First-principles data

With r²SCAN, we obtain for Mg2NiCu in Fm-3m, cubic a cell length a of 6.128 Å.
With HSE06, we obtain for Sr2PrSbO6 in P21/c, monoclinic a calculated E_LUMO − E_HOMO of 3.455 eV and a highest spin magnetic moment among all atomic sites of 1.893 μ_B.
With HSE06, we obtain for Ag8Sn3 in C2/m (remark: doubtful: it includes the strain energy of another functional's geometry) a formation energy from the elements of 0.01 eV per atom.
With HSE06, we obtain for a neutral Hf-on-Pt antisite defect in Hf6PtSn in Pm-3, cubic (32-atom cell, from the pure elements) (remark: doubtful: it includes the strain energy of another functional's geometry) a formation enthalpy of 4.03 eV.
Calculations on an isolated sheet of In2SSe2 in C2/m, monoclinic (1 layer) with r²SCAN+D3(BJ) yield a formation energy from the elements of -0.65 eV per atom.
With r²SCAN, we obtain for Co4Cu3PtNi6 in P1, triclinic a net spin moment of 0.86 μB/atom.
Calculations on Mn3Fe3PtCo in P4mm with PBEsol+DMFT yield a largest persistent d-electron local moment in the paramagnet of 3.509 μ_B and a maximum instantaneous local moment of a d shell of 3.683 μ_B.
Calculations on La2YLuO6 in R3 with PBEsol yield an isotropic shear modulus μ (Hill approximation) of 48.27 GPa, an aggregate Young's modulus Y (VRH) of 128.5 GPa, a maximum zone-centre vibrational frequency of the computational cell of 555.4 cm⁻¹, an energy relative to the composition-weighted average of LaLuO3 and LaYO3 in their R-3 forms of 0.222 meV atom⁻¹, a ν_VRH of 0.332 and a longitudinal wave velocity of the polycrystalline aggregate of 5.282 km s⁻¹.